Relaxed structures from a DFT study of these cases:
- trimethylindium adsorbed on a full inhibitor layer of (dimethylamino)trimethylsilane (bound by SiMe3(NMe2) + H* → SiC3H9* + C2H7N; 2.7 per nm²) on amorphous Al2O3 with 7.2 OH per nm²
- the reaction O-H* + InMe3 → O-InMe2* + CH4 (InMe3 = trimethylindium) at a full inhibitor layer of (dimethylamino)trimethylsilane (bound by SiMe3(NMe2) + H* → SiC3H9* + C2H7N; 2.7 per nm²) on amorphous Al2O3 with 7.2 OH per nm²
- the reaction O-[C3H9Si]* + InMe3 → O-InMe2* + [C3H9Si]Me (InMe3 = trimethylindium) at a full inhibitor layer of (dimethylamino)trimethylsilane (bound by SiMe3(NMe2) + H* → SiC3H9* + C2H7N; 2.7 per nm²) on amorphous Al2O3 with 7.2 OH per nm²
- trimethylindium adsorbed on a full inhibitor layer of (dimethylamino)trimethylsilane (bound by SiMe3(NMe2) + H* → SiC3H9* + C2H7N; 2.7 per nm²), less one molecule per cell, on amorphous Al2O3 with 7.2 OH per nm²
- the reaction O-H* + InMe3 → O-InMe2* + CH4 (InMe3 = trimethylindium) at a full inhibitor layer of (dimethylamino)trimethylsilane (bound by SiMe3(NMe2) + H* → SiC3H9* + C2H7N; 2.7 per nm²), less one molecule per cell, on amorphous Al2O3 with 7.2 OH per nm²
- the reaction O-[C3H9Si]* + InMe3 → O-InMe2* + [C3H9Si]Me (InMe3 = trimethylindium) at a full inhibitor layer of (dimethylamino)trimethylsilane (bound by SiMe3(NMe2) + H* → SiC3H9* + C2H7N; 2.7 per nm²), less one molecule per cell, on amorphous Al2O3 with 7.2 OH per nm²

They can include metastable forms and reference structures, such as a clean host or a free molecule. Learned potentials proposed many of the starting structures, and made any amorphous part.

A slab (Al36C6H30O61Si2), relaxed in r2SCAN+rVV10 with the first 52 atoms held:
135
Lattice="10.3634 0 0 -0.0736 10.699 0 0 0 27.5" pbc="T T F"
H 0.559 4.656 6
H 9.607 0.713 6.199
H 5.632 10.403 6.731
O 0.467 5.129 6.829
O 9.748 10.666 6.761
H 9.216 6.821 7.071
O 5.081 10.394 7.52
H 5.85 3.325 7.611
H 1.074 0.032 7.696
O 8.667 6.339 7.703
O 9.895 2.857 7.856
O 7.309 9.059 7.923
O 7.394 1.112 8.008
O 5.21 2.731 8.013
O 2.407 3.369 8.13
Al 9.449 4.684 8.081
Al 1.776 5.05 8.104
O 2.843 6.349 8.106
Al 8.641 10.293 8.097
O 1.708 0.529 8.281
Al 1.059 2.227 8.485
Al 5.694 1.061 8.626
O 7.882 4.029 8.639
O 9.609 8.793 8.656
Al 8.473 2.212 8.85
Al 5.698 9.097 8.78
Al 8.071 7.672 8.858
O 3.776 9.044 9.201
Al 3.864 3.176 9.336
O 0.419 4.942 9.326
O 9.387 0.712 9.424
Al 3.141 7.388 9.432
O 4.031 1.361 9.509
O 6.329 7.542 9.528
Al 2.936 10.63 9.5
O 5.972 10.427 9.972
Al 6.879 4.149 10.114
O 0.801 2.328 10.245
O 5.134 4.168 10.174
Al 10.305 8.272 10.16
O 1.593 7.613 10.329
O 9.011 7.104 10.36
O 7.605 2.534 10.503
O 2.728 4.054 10.619
Al 0.226 0.58 10.739
O 4.096 6.629 10.674
Al 0.954 4.024 10.781
O 1.936 10.629 10.955
O 7.274 5.504 11.122
Al 5.875 6.843 11.183
O 9.971 9.604 11.252
Al 4.009 4.947 11.604
Al 5.878 10.122 11.641
Al 8.893 5.927 11.702
O 10.065 4.551 11.953
Al 8.006 1.817 12.091
Al 1.993 7.276 12.082
O 9.727 1.312 12.204
O 6.37 8.455 12.197
O 4.379 10.545 12.5
O 6.869 0.558 12.58
O 2.479 5.65 12.568
O 5.236 5.975 12.621
O 0.281 7.435 12.668
Al 2.546 10.395 12.687
O 4.495 3.598 12.803
Al 10.098 9.138 12.902
O 2.746 8.53 13.072
O 7.607 3.121 13.176
O 2.298 1.438 13.298
O 8.624 5.928 13.508
O 0.889 10.236 13.526
Al 0.375 1.222 13.716
Al 3.507 2.546 13.789
Al 6.013 3.342 13.807
Al 9.699 4.342 13.824
Al 7.072 8.522 13.878
Al 5.357 0.234 14.039
O 8.823 8.612 13.963
Al 2.26 5.395 14.303
Al 5.143 6.158 14.324
O 0.22 2.886 14.36
Al 9.958 7.045 14.448
O 5.058 1.913 14.497
O 0.556 5.522 14.535
H 1.621 3.336 14.834
O 2.582 3.709 14.793
O 6.502 7.154 14.806
O 6.623 10.004 14.791
O 6.036 4.726 14.928
O 3.498 6.553 14.88
Al 2.851 8.344 14.946
O 3.889 9.998 14.909
O 9.428 0.836 14.95
Al 7.652 5.624 15.091
O 0.988 8.044 15.188
O 8.651 4.155 15.353
Al 8.036 10.663 15.701
Al 9.268 2.515 15.78
O 8.86 6.751 15.94
H 3.908 10.076 15.879
H 0.816 8.377 16.079
O 7.642 1.612 16.326
H 8.538 7.603 16.293
O 3.058 8.602 16.692
O 8.407 9.444 16.86
H 7.086 1.868 17.062
H 0.948 5.516 17.051
O 10.22 2.56 17.215
H 2.918 7.879 17.305
H 2.369 4.498 17.377
C 1.454 4.912 17.81
H 8.649 4.966 18.335
H 0.085 7.661 18.304
Si 0.3 3.559 18.415
H 0.693 9.323 18.448
Si 8.571 9.254 18.486
H 1.741 5.57 18.636
H 7.473 7.029 18.575
H 6.296 8.33 18.789
C 10.298 8.621 18.808
H 8.974 0.971 18.904
C 7.307 8.001 19.046
C 9.144 4.394 19.126
C 8.351 0.187 19.343
H 7.303 0.491 19.26
H 2.047 2.053 19.313
H 8.43 3.666 19.519
C 1.182 2.572 19.735
H 9.387 5.091 19.932
H 0.117 8.456 19.873
H 7.344 7.845 20.127
H 0.528 1.816 20.176
H 8.584 0.126 20.409
H 1.54 3.214 20.543

A slab (Al36C8H35InO61Si2), relaxed in r2SCAN+rVV10 with the first 52 atoms held:
143
Lattice="10.3634 0 0 -0.0736 10.699 0 0 0 30" pbc="T T F"
H 0.559 4.656 6
H 9.607 0.713 6.199
H 5.632 10.403 6.731
O 0.467 5.129 6.829
O 9.748 10.666 6.761
H 9.216 6.821 7.071
O 5.081 10.394 7.52
H 5.85 3.325 7.611
H 1.074 0.032 7.696
O 8.667 6.339 7.703
O 9.895 2.857 7.856
O 7.309 9.059 7.923
O 7.394 1.112 8.008
O 5.21 2.731 8.013
O 2.407 3.369 8.13
Al 9.449 4.684 8.081
Al 1.776 5.05 8.104
O 2.843 6.349 8.106
Al 8.641 10.293 8.097
O 1.708 0.529 8.281
Al 1.059 2.227 8.485
Al 5.694 1.061 8.626
O 7.882 4.029 8.639
O 9.609 8.793 8.656
Al 8.473 2.212 8.85
Al 5.698 9.097 8.78
Al 8.071 7.672 8.858
O 3.776 9.044 9.201
Al 3.864 3.176 9.336
O 0.419 4.942 9.326
O 9.387 0.712 9.424
Al 3.141 7.388 9.432
O 4.031 1.361 9.509
O 6.329 7.542 9.528
Al 2.936 10.63 9.5
O 5.972 10.427 9.972
Al 6.879 4.149 10.114
O 0.801 2.328 10.245
O 5.134 4.168 10.174
Al 10.305 8.272 10.16
O 1.593 7.613 10.329
O 9.011 7.104 10.36
O 7.605 2.534 10.503
O 2.728 4.054 10.619
Al 0.226 0.58 10.739
O 4.096 6.629 10.674
Al 0.954 4.024 10.781
O 1.936 10.629 10.955
O 7.274 5.504 11.122
Al 5.875 6.843 11.183
O 9.971 9.604 11.252
Al 4.009 4.947 11.604
Al 5.88 10.117 11.639
Al 8.896 5.941 11.718
O 10.078 4.561 11.969
Al 8.002 1.817 12.092
Al 1.977 7.271 12.076
O 9.725 1.317 12.211
O 6.38 8.449 12.189
O 4.374 10.54 12.495
O 6.868 0.55 12.583
O 2.476 5.648 12.568
O 5.238 5.973 12.616
O 0.272 7.433 12.67
Al 2.537 10.391 12.674
O 4.492 3.602 12.816
Al 10.102 9.134 12.907
O 2.754 8.525 13.038
O 7.593 3.107 13.183
O 2.291 1.442 13.289
O 8.639 5.957 13.518
O 0.89 10.245 13.513
Al 0.369 1.227 13.728
Al 3.497 2.545 13.786
Al 6.008 3.327 13.823
Al 9.724 4.384 13.844
Al 7.087 8.51 13.863
Al 5.339 0.219 14.027
O 8.833 8.656 14.004
Al 2.269 5.389 14.299
Al 5.155 6.144 14.315
O 0.198 2.89 14.397
O 5.031 1.893 14.501
Al 10.049 7.109 14.543
O 0.578 5.537 14.58
O 2.579 3.706 14.796
O 6.504 7.154 14.801
O 6.591 9.973 14.774
H 1.624 3.335 14.858
O 6.043 4.723 14.933
O 3.516 6.533 14.879
Al 2.811 8.299 14.901
O 3.878 9.928 14.909
O 9.437 0.824 14.978
Al 7.663 5.652 15.078
O 1.032 8.098 15.235
O 8.65 4.195 15.341
Al 9.176 2.532 15.748
Al 7.988 10.692 15.651
H 2.012 0.526 15.818
H 3.932 10.04 15.871
O 8.865 6.772 15.965
O 7.499 1.671 16.087
H 8.536 7.593 16.364
H 6.845 1.951 16.728
O 3.148 8.409 16.741
C 1.748 0.415 16.871
O 8.269 9.621 16.994
H 0.99 1.143 17.138
H 3.354 7.556 17.13
H 5.472 0.03 17.227
H 1.378 5.029 17.16
In 1.025 9.101 17.206
O 9.851 2.54 17.332
H 6.032 7.544 17.431
H 2.646 0.575 17.475
H 2.35 3.614 17.587
C 1.622 4.334 17.97
H 8.884 5.314 18.222
C 5.835 10.658 18.226
Si 7.289 9.464 18.317
C 6.591 7.732 18.354
Si 0.071 3.445 18.541
H 0.841 6.758 18.498
H 7.359 6.962 18.457
H 6.186 0.964 18.557
H 9.665 7.591 18.679
C 0.379 7.721 18.698
H 2.098 4.897 18.777
H 5.04 10.311 18.892
C 9.118 4.662 19.067
H 5.9 7.617 19.193
H 8.206 4.127 19.35
H 8.835 0.126 19.727
H 1.171 1.526 19.681
H 0.68 8.069 19.686
H 9.416 5.291 19.908
C 8.217 9.888 19.875
C 0.528 2.353 19.992
H 8.936 9.127 20.175
H 10.006 1.926 20.469
H 7.52 10.036 20.704
H 1.065 2.923 20.755

A slab (Al36C6H30O61Si2), relaxed in r2SCAN+rVV10 with the first 52 atoms held:
135
Lattice="10.3634 0 0 -0.0736 10.699 0 0 0 27.5" pbc="T T F"
H 0.559 4.656 6
H 9.607 0.713 6.199
H 5.632 10.403 6.731
O 0.467 5.129 6.829
O 9.748 10.666 6.761
H 9.216 6.821 7.071
O 5.081 10.394 7.52
H 5.85 3.325 7.611
H 1.074 0.032 7.696
O 8.667 6.339 7.703
O 9.895 2.857 7.856
O 7.309 9.059 7.923
O 7.394 1.112 8.008
O 5.21 2.731 8.013
O 2.407 3.369 8.13
Al 9.449 4.684 8.081
Al 1.776 5.05 8.104
O 2.843 6.349 8.106
Al 8.641 10.293 8.097
O 1.708 0.529 8.281
Al 1.059 2.227 8.485
Al 5.694 1.061 8.626
O 7.882 4.029 8.639
O 9.609 8.793 8.656
Al 8.473 2.212 8.85
Al 5.698 9.097 8.78
Al 8.071 7.672 8.858
O 3.776 9.044 9.201
Al 3.864 3.176 9.336
O 0.419 4.942 9.326
O 9.387 0.712 9.424
Al 3.141 7.388 9.432
O 4.031 1.361 9.509
O 6.329 7.542 9.528
Al 2.936 10.63 9.5
O 5.972 10.427 9.972
Al 6.879 4.149 10.114
O 0.801 2.328 10.245
O 5.134 4.168 10.174
Al 10.305 8.272 10.16
O 1.593 7.613 10.329
O 9.011 7.104 10.36
O 7.605 2.534 10.503
O 2.728 4.054 10.619
Al 0.226 0.58 10.739
O 4.096 6.629 10.674
Al 0.954 4.024 10.781
O 1.936 10.629 10.955
O 7.274 5.504 11.122
Al 5.875 6.843 11.183
O 9.971 9.604 11.252
Al 4.009 4.947 11.604
Al 5.879 10.122 11.643
Al 8.892 5.927 11.702
O 10.067 4.554 11.955
Al 8.007 1.816 12.092
Al 1.995 7.278 12.081
O 9.728 1.312 12.203
O 6.369 8.454 12.197
O 4.382 10.546 12.505
O 6.874 0.553 12.585
O 2.477 5.65 12.566
O 5.238 5.973 12.618
O 0.286 7.442 12.673
Al 2.548 10.398 12.687
O 4.491 3.602 12.81
Al 10.099 9.144 12.902
O 2.754 8.529 13.07
O 7.604 3.119 13.174
O 2.3 1.442 13.3
O 8.628 5.937 13.507
O 0.894 10.239 13.524
Al 0.379 1.226 13.717
Al 3.506 2.548 13.798
Al 6.013 3.341 13.809
Al 9.706 4.351 13.826
Al 7.075 8.519 13.876
Al 5.36 0.232 14.046
O 8.825 8.621 13.965
Al 2.26 5.392 14.3
Al 5.146 6.152 14.321
O 0.219 2.89 14.36
O 5.059 1.913 14.5
O 0.56 5.529 14.54
Al 9.963 7.055 14.451
O 2.582 3.711 14.808
O 6.502 7.152 14.802
O 6.624 9.994 14.798
O 9.433 0.839 14.948
H 1.624 3.338 14.85
O 6.04 4.725 14.93
O 3.503 6.543 14.875
Al 2.863 8.337 14.939
O 3.886 10.001 14.916
Al 7.655 5.633 15.09
O 1.001 8.053 15.188
O 8.65 4.164 15.345
Al 8.043 10.658 15.695
Al 9.253 2.517 15.767
O 8.863 6.76 15.938
H 3.918 10.06 15.887
H 0.841 8.365 16.088
O 7.624 1.612 16.292
H 8.556 7.6 16.332
O 3.101 8.552 16.688
O 8.461 9.476 16.88
H 7.038 1.873 17.004
H 0.632 5.6 17.124
O 10.172 2.57 17.224
H 3.065 7.79 17.266
H 2.089 4.687 17.567
H 0.646 0.325 17.914
C 1.119 5.044 17.929
H 1.121 9.341 17.973
H 8.243 4.796 18.239
Si 9.022 9.564 18.432
C 0.45 10.07 18.436
Si 0.041 3.602 18.458
H 9.399 7.126 18.655
H 1.303 5.729 18.762
H 8.296 1.132 18.988
C 8.748 4.256 19.046
H 7.783 7.554 19.217
C 8.827 7.879 19.2
H 6.944 10.633 19.284
C 8.09 0.13 19.371
H 8.096 3.442 19.372
H 0.805 10.212 19.461
H 1.821 2.262 19.555
C 0.878 2.714 19.872
H 8.851 4.949 19.884
H 9.189 7.882 20.232
H 0.248 1.915 20.27
H 8.339 0.13 20.435
H 1.096 3.406 20.69

A slab (Al36C9H39InO61Si2), relaxed in r2SCAN+rVV10 with the first 52 atoms held:
148
Lattice="10.3634 0 0 -0.0736 10.699 0 0 0 30" pbc="T T F"
H 0.559 4.656 6
H 9.607 0.713 6.199
H 5.632 10.403 6.731
O 0.467 5.129 6.829
O 9.748 10.666 6.761
H 9.216 6.821 7.071
O 5.081 10.394 7.52
H 5.85 3.325 7.611
H 1.074 0.032 7.696
O 8.667 6.339 7.703
O 9.895 2.857 7.856
O 7.309 9.059 7.923
O 7.394 1.112 8.008
O 5.21 2.731 8.013
O 2.407 3.369 8.13
Al 9.449 4.684 8.081
Al 1.776 5.05 8.104
O 2.843 6.349 8.106
Al 8.641 10.293 8.097
O 1.708 0.529 8.281
Al 1.059 2.227 8.485
Al 5.694 1.061 8.626
O 7.882 4.029 8.639
O 9.609 8.793 8.656
Al 8.473 2.212 8.85
Al 5.698 9.097 8.78
Al 8.071 7.672 8.858
O 3.776 9.044 9.201
Al 3.864 3.176 9.336
O 0.419 4.942 9.326
O 9.387 0.712 9.424
Al 3.141 7.388 9.432
O 4.031 1.361 9.509
O 6.329 7.542 9.528
Al 2.936 10.63 9.5
O 5.972 10.427 9.972
Al 6.879 4.149 10.114
O 0.801 2.328 10.245
O 5.134 4.168 10.174
Al 10.305 8.272 10.16
O 1.593 7.613 10.329
O 9.011 7.104 10.36
O 7.605 2.534 10.503
O 2.728 4.054 10.619
Al 0.226 0.58 10.739
O 4.096 6.629 10.674
Al 0.954 4.024 10.781
O 1.936 10.629 10.955
O 7.274 5.504 11.122
Al 5.875 6.843 11.183
O 9.971 9.604 11.252
Al 4.009 4.947 11.604
Al 5.887 10.116 11.635
Al 8.885 5.925 11.712
O 10.062 4.556 11.959
Al 8.003 1.826 12.094
Al 2.005 7.277 12.08
O 9.714 1.294 12.21
O 6.38 8.453 12.192
O 4.376 10.551 12.46
O 6.846 0.582 12.574
O 2.463 5.64 12.55
O 5.244 5.974 12.614
O 0.314 7.463 12.716
Al 2.551 10.405 12.712
O 4.491 3.617 12.813
Al 10.094 9.153 12.899
O 2.797 8.515 13.06
O 7.611 3.127 13.187
O 2.274 1.462 13.271
O 8.623 5.944 13.521
O 0.896 10.228 13.541
Al 0.351 1.207 13.732
Al 3.485 2.56 13.774
Al 6.015 3.359 13.815
Al 9.679 4.351 13.843
Al 7.072 8.531 13.88
Al 5.334 0.283 13.979
O 8.825 8.639 13.963
Al 2.244 5.374 14.282
Al 5.155 6.14 14.316
O 0.178 2.872 14.361
O 5.038 1.937 14.496
O 0.551 5.53 14.548
Al 9.994 7.077 14.489
H 1.597 3.32 14.844
O 2.553 3.696 14.794
O 3.501 6.495 14.841
O 6.479 7.178 14.821
O 6.522 10.006 14.75
O 3.689 10.15 14.817
O 6.059 4.737 14.938
Al 2.949 8.329 14.903
O 9.416 0.79 14.986
Al 7.677 5.659 15.133
O 1.121 8.046 15.28
O 8.652 4.17 15.386
H 3.578 10.453 15.729
Al 7.99 10.618 15.728
Al 9.254 2.501 15.796
O 8.869 6.826 15.946
H 0.894 8.429 16.14
O 7.647 1.6 16.342
H 8.536 7.703 16.309
O 3.685 8.412 16.555
O 8.01 9.264 16.789
H 7.037 1.858 17.035
H 3.527 7.598 17.045
H 5.144 0.716 17.131
H 0.722 5.676 17.128
O 10.273 2.56 17.186
H 2.204 4.689 17.205
H 0.094 9.798 17.253
H 5.677 6.164 17.425
In 6.052 8.867 17.514
C 1.33 5.032 17.768
H 1.702 9.319 17.905
C 5.29 0.101 18.025
H 1.208 0.296 18.001
C 0.821 9.95 18.059
C 6.044 6.831 18.21
Si 0.345 3.557 18.389
H 7.053 6.53 18.492
H 4.246 10.658 18.501
H 8.577 4.773 18.556
H 1.695 5.625 18.612
H 5.943 0.64 18.715
H 9.095 7.647 18.659
H 8.36 0.037 19.006
H 2.359 2.289 19.093
H 5.393 6.716 19.077
C 9.163 4.166 19.252
H 0.139 7.058 19.538
C 1.462 2.663 19.595
H 8.54 3.326 19.57
C 9.685 7.781 19.568
Si -0.043 9.536 19.673
C 8.869 10.693 19.929
H 0.97 1.814 20.069
H 9.372 4.783 20.128
H 9.252 1.011 20.177
H 1.789 3.341 20.388
H 9.054 7.528 20.424
H 8.217 10.337 20.732
H 1.982 8.934 20.97
C 1.166 9.65 21.102
H 1.611 10.643 21.196
H 0.676 9.416 22.051

A slab (Al36C5H27InO61Si), relaxed in r2SCAN+rVV10 with the first 52 atoms held:
131
Lattice="10.3634 0 0 -0.0736 10.699 0 0 0 30" pbc="T T F"
H 0.559 4.656 6
H 9.607 0.713 6.199
H 5.632 10.403 6.731
O 0.467 5.129 6.829
O 9.748 10.666 6.761
H 9.216 6.821 7.071
O 5.081 10.394 7.52
H 5.85 3.325 7.611
H 1.074 0.032 7.696
O 8.667 6.339 7.703
O 9.895 2.857 7.856
O 7.309 9.059 7.923
O 7.394 1.112 8.008
O 5.21 2.731 8.013
O 2.407 3.369 8.13
Al 9.449 4.684 8.081
Al 1.776 5.05 8.104
O 2.843 6.349 8.106
Al 8.641 10.293 8.097
O 1.708 0.529 8.281
Al 1.059 2.227 8.485
Al 5.694 1.061 8.626
O 7.882 4.029 8.639
O 9.609 8.793 8.656
Al 8.473 2.212 8.85
Al 5.698 9.097 8.78
Al 8.071 7.672 8.858
O 3.776 9.044 9.201
Al 3.864 3.176 9.336
O 0.419 4.942 9.326
O 9.387 0.712 9.424
Al 3.141 7.388 9.432
O 4.031 1.361 9.509
O 6.329 7.542 9.528
Al 2.936 10.63 9.5
O 5.972 10.427 9.972
Al 6.879 4.149 10.114
O 0.801 2.328 10.245
O 5.134 4.168 10.174
Al 10.305 8.272 10.16
O 1.593 7.613 10.329
O 9.011 7.104 10.36
O 7.605 2.534 10.503
O 2.728 4.054 10.619
Al 0.226 0.58 10.739
O 4.096 6.629 10.674
Al 0.954 4.024 10.781
O 1.936 10.629 10.955
O 7.274 5.504 11.122
Al 5.875 6.843 11.183
O 9.971 9.604 11.252
Al 4.009 4.947 11.604
Al 5.884 10.116 11.635
Al 8.885 5.924 11.71
O 10.065 4.556 11.959
Al 8.003 1.823 12.094
Al 2.005 7.279 12.082
O 9.716 1.296 12.209
O 6.376 8.453 12.191
O 4.377 10.55 12.469
O 6.851 0.574 12.577
O 2.469 5.644 12.556
O 5.243 5.975 12.615
O 0.313 7.461 12.711
Al 2.551 10.404 12.706
O 4.49 3.617 12.815
Al 10.095 9.153 12.899
O 2.787 8.519 13.07
O 7.609 3.124 13.184
O 2.281 1.457 13.281
O 8.624 5.942 13.519
O 0.899 10.229 13.536
Al 0.355 1.208 13.73
Al 3.49 2.559 13.782
Al 6.016 3.358 13.816
Al 9.685 4.35 13.844
Al 7.074 8.531 13.875
Al 5.345 0.276 13.99
O 8.824 8.633 13.955
Al 2.249 5.382 14.288
Al 5.155 6.144 14.316
O 0.182 2.873 14.36
O 5.044 1.934 14.497
O 0.554 5.528 14.549
Al 9.985 7.071 14.475
H 1.604 3.326 14.85
O 2.559 3.702 14.801
O 6.481 7.18 14.822
O 6.541 10.001 14.761
O 3.74 10.122 14.841
O 6.057 4.739 14.937
O 3.505 6.51 14.852
Al 2.928 8.336 14.919
O 9.42 0.789 14.974
Al 7.675 5.657 15.133
O 1.091 8.046 15.268
O 8.649 4.166 15.38
Al 8.016 10.605 15.734
Al 9.244 2.495 15.786
H 3.668 10.374 15.773
O 8.876 6.819 15.941
H 0.889 8.279 16.183
O 7.64 1.588 16.326
H 8.56 7.698 16.315
O 3.531 8.454 16.613
O 8.059 9.256 16.8
H 7.05 1.837 17.038
H 3.345 7.674 17.144
H 5.172 0.648 17.191
O 10.238 2.53 17.186
H 0.641 5.55 17.209
H 2.206 4.715 17.329
H 5.481 6.168 17.399
In 6.123 8.818 17.513
C 1.288 4.967 17.869
H 7.136 6.364 18.037
C 5.351 0.027 18.072
C 6.114 6.744 18.077
Si 0.396 3.413 18.438
H 4.328 10.576 18.584
H 6.034 0.559 18.738
H 1.562 5.591 18.725
H 2.428 2.063 18.834
H 8.61 4.548 18.904
H 5.736 6.604 19.09
C 1.582 2.381 19.449
C 9.299 3.933 19.49
H 1.094 1.481 19.831
H 8.746 3.062 19.849
H 1.981 2.935 20.302
H 9.601 4.517 20.363
